Computed values

| crystal | space group | system | method | remark | result |
|---|---|---|---|---|---|
| AuZn₂Ga | P4/mmm | (110) surface plane, 4.9 Å film | r2SCAN | - | DOS within ~0.2 eV of E_F 0.285 states/eV per atom |
| hexagonal Sb₂Te | P3̄m1 | Co_Sb (site 3 of 3), 1 in 24 | PET-OMat-S (machine-learned potential) | doubtful: it includes the strain energy of another functional's geometry | energy of substitution 1.46 eV |
| MoCo₂ | Cmcm | (001) surface plane, 6.1 Å film | PBEsol+DMFT | - | largest persistent d-electron local moment in the paramagnet 0.493 Bohr magnetons; largest equal-time local magnetic moment of any d shell 1.824 Bohr magnetons; quasiparticle mass renormalization 1.730 |
| RuCoCuAl | F-43m | Ag substituting for Ru, 1 in 8 | AM05 | - | DOS within ~0.4 eV of E_F 1.082 states/eV per atom; spin polarisation in the vicinity of the Fermi level -37.40 %; total spin magnetic moment of the cell 10.85 Bohr magnetons; maximum site-projected spin moment 0.995 Bohr magnetons |
| Ag₂Cu₅ | R3̄m | - | EAM (force field) | - | C44 37.35 GPa; Poisson's ratio (Hill) 0.349; longitudinal sound speed in the polycrystalline material 4.720 km s⁻¹; v_t (polycrystal) 2.270 km s⁻¹; elastic Debye temperature θ_D 318.8 K |
| FeCu₈ | I4/mmm | (110) surface plane, 10.7 Å film | PBEsol | not the ground state | electron work function 4.69 eV |
| CaFe₂Si₂ | I4/mmm | (101) surface plane, 3.6 Å film | HSE12s | - | calculated bandgap 0.00 eV |
| HfPt₃S₃Se₅ | Cm | neutral V_S (site 3 of 3), 24-atom cell, from the pure elements | r2SCAN+D3(BJ) | - | ΔE_f 2.13 eV |
| GaAlNAs | P222₁ | (110) surface plane, 10.7 Å film | r2SCAN+rVV10 | - | surface energy 0.55 J/m^2 |
| VCo₃ | Pm3̄m | Mo_V, 1 in 8 | PBEsol | - | DOS within ~0.4 eV of E_F 0.977 states/eV per atom |
| MgLaSn | P31m | neutral La vacancy, 27-atom cell, from the pure elements | PBEsol | - | ΔE_f 2.20 eV |
| SrLa₄Te₅ | I4/mmm | neutral Srᵢ, 30-atom cell, from the pure elements | N12 | doubtful: it includes the strain energy of another functional's geometry | ΔE_f 3.63 eV |
| SrLaGe₄ | I4̄m2 | - | MS-PBEl | - | DOS within ~0.4 eV of E_F 0.347 states/eV per atom |
| V₂PtSi₂ | P4/mbm | (100) surface plane, 6.2 Å film | HSE06 | doubtful: it includes the strain energy of another functional's geometry | surface energy 2.24 J/m^2 |
| InAl₄As₃Sb₂ | C2 | Be_Al (next to 2 As and 2 Sb), 1 in 12 | PBEsol+D3(BJ) | - | calculated largest energy gap near the Fermi level 1.125 eV; calculated energy separation between the highest filled and lowest empty states 0.000 eV |
| Sc3AuAl2 | P4/mmm | (110) surface, 4.8 Å film | HSE06 | - | DOS within ~0.2 eV of E_F 0.792 states/eV per atom |